formula	symmetry	case	theory	remark	result
monoclinic InRuF6	C2/m, #12	-	r²SCAN+rVV10	-	computed monolayer energy gap 0.96 eV; computed Eg,dir (monolayer) 0.99 eV
monoclinic K3BAs2	C2/c, #15	O-for-As substitution	r²SCAN+rVV10 with HSE06 band edges	-	(+1/0) level relative to the valence band maximum 1.71 eV; donor ionization energy (+1/0) 0.40 eV; acceptor ionization energy (0/-1) 1.93 eV; (0/-1) level's depth below the conduction band minimum 0.17 eV
Zr4ON	I41md	(110) surface, ending in 2 Zr over ON	DFT (r2SCAN)	-	workfunction 3.43 eV
elemental silicon	-	complex of Au on a lattice site and In on a lattice site	DFT (r2SCAN)	-	association energy for Au_{Si}^{+1} + In_{Si}^{-1} -> (Au_{Si}–In_{Si})^{0} (positive means attraction) 1.23 eV; association energy for Au_{Si}^{0} + In_{Si}^{-1} -> (Au_{Si}–In_{Si})^{-1} (positive means attraction) 0.82 eV; association energy for Au_{Si}^{-1} + In_{Si}^{-1} -> (Au_{Si}–In_{Si})^{-2} (positive means attraction) 0.45 eV
beta-trisilicon tetranitride	-	complex of a C-for-Si substitution and the Si vacancy	hybrid DFT (HSE06)	the host may rearrange around C_Si–v_Si(-1); the host may rearrange around C_Si–v_Si(-2); C_Si–v_Si can rearrange into a lower defect	(-1/-2) level relative to the valence band maximum 2.29 eV; (-1/-2) level's depth below the conduction band minimum 3.49 eV
lithium niobate-type zinc metagermanate	-	neutral O vacancy, O-rich	DFT (r2SCAN)	-	E_form 4.61 eV
Na2HgO2	I4/mmm	O vacancy, in the growth that favours it most	r²SCAN with HSE06 band edges	further charges may be stable	ΔEf(q = +1) with the Fermi energy at the VBM -0.79 eV; ΔEf(q = 0) with the Fermi energy at the VBM 0.34 eV
orthorhombic Bi2TeO6	Cmce, #64	-	DFT (r2SCAN)	-	cell volume per atom 13.4 Å^3/atom
cubic scandium(III) oxide	-	interstitial Si	r²SCAN with HSE06 band edges	-	spectral width of the emission at T = 300 K (h⁺ capture, initial q = 0) 0.63 eV
HfO2	Pca21	O migration by the vacancy mechanism, charge: -2, path: the easiest that leads in all three directions	r²SCAN on a learned potential's paths	-	migration energy for three-dimensional diffusion 0.90 eV
zircon (ZrSiO4)	-	(101) face, outermost layer Zr, subsurface 2 O, from the bulk band edges	hybrid DFT (HSE06)	-	ionisation energy 7.02 eV
orthorhombic PbTi2O5(011)	Pmmn, #59	outermost layer O, subsurface Pb, from the bulk band edges	hybrid DFT (HSE06)	-	ionisation energy 6.38 eV
Mn4Co3	R-3	(3-2-12) surface, ending in Mn4Co3 over Mn4Co3	DFT (r2SCAN)	-	surface formation energy 2.34 J/m^2
rhombohedral GaAl(BO3)2(01-12)	R-3, #148	outermost layer a half layer of B2O2, subsurface 2 O, from the bulk band edges	hybrid DFT (HSE06)	-	electron affinity (EA) 2.65 eV
aluminium arsenide	-	complex of a Si-for-Al substitution and the As vacancy	DFT (r2SCAN)	Si_Al–v_As(-2) can rearrange into a lower defect; Si_Al–v_As can rearrange into a lower defect; at or just beyond a band edge in HSE06	(-1/-2) level relative to the valence band maximum 1.93 eV
β-gallia	-	C-for-Ga substitution, site 4i at 0.09 0 0.29	r²SCAN with HSE06 band edges	further charges may be stable	donor ionization energy (+1/0) 0.03 eV
delta-GeS2	I41/acd	Cl on S's site, site 16d at 0 0.25 0.01	hybrid DFT (HSE06)	-	(+1/0) level relative to the valence band maximum 2.06 eV; donor ionization energy (+1/0) 1.30 eV; acceptor ionization energy (0/-1) 2.17 eV; (0/-1) level's depth below the conduction band minimum 1.18 eV
2H-tungsten disulphide	-	complex of an O-for-S substitution and interstitial H	hybrid DFT (HSE06)	-	μ_spin(q = +1) 0 μB; μ_spin(q = 0) 1 μB
tetragonal CuHg2GaS4	I-4, #82	-	DFT (r2SCAN)	-	distance between the nearest copper and sulfur atoms 2.29 Å; distance between the nearest gallium and sulfur atoms 2.30 Å; distance between the nearest mercury and sulfur atoms 2.57 Å
monoclinic silver rhodanide(010)	-	outermost layer S, subsurface C	DFT (r2SCAN)	-	computed electronic band gap of the surface 2.69 eV
triclinic NaSeBr4	P-1, #2	-	r²SCAN+rVV10	-	exfoliation energy per unit area 11.8 meV Å⁻²; exfoliation energy per atom 58 meV per atom; ionisation energy of the monolayer 6.65 eV; 1L electron affinity 6.18 eV
orthorhombic barium metavanadate	C222, #21	Ba vacancy, site 2a at 0 0 0, in the growth that favours it most	r²SCAN with HSE06 band edges	further charges may be stable	ΔEf(q = +3) with the Fermi energy at the VBM -0.31 eV; ΔEf(q = +2) with the Fermi energy at the VBM 0.88 eV; ΔEf(q = 0) with the Fermi energy at the VBM 3.23 eV; ΔEf(q = -2) with the Fermi energy at the VBM 6.33 eV
B2 RuGa(111)	Pm-3m, #221	outermost layer Ga, subsurface Ru	DFT (r2SCAN)	-	workfunction 4.79 eV
hexagonal Nd3CuSnS7(11-20)	P63, #173	outermost layer a half layer of Cu2Sn2S2, subsurface 2 S, from the bulk band edges	DFT (r2SCAN)	4f levels left out	ionisation energy 5.70 eV